{"formula": "Ti2Si", "sg": "P63/mmc", "case": "(11-20) slab, 8.8 Å slab", "xc": "PET-OMAD-S+D3(BJ) (machine-learned potential)", "E_surf [J/m^2]": 2.9}
{"formula": "ScOI", "case": "sheet", "xc": "r²SCAN+D3(BJ)-ATM", "ionization potential (IP) [eV]": 6.0}
{"formula": "Ge6S3SeTe2", "sg": "Pm", "case": "neutral V_Se, 48-site supercell", "xc": "r2SCAN", "theoretical energy gap between occupied and unoccupied states [eV]": 0.154}
{"formula": "Ag2In2SiS6", "sg": "Cc", "case": "Sb_Si, 1 out of 4", "xc": "HSE06", "theoretical maximum gap around the Fermi energy [eV]": 0.765, "theoretical energy gap between occupied and unoccupied states [eV]": 0.000, "experiment": "undoped Ag2In2SiS6 (Cc): optical gap 2.06 eV (single crystal, 200 K)"}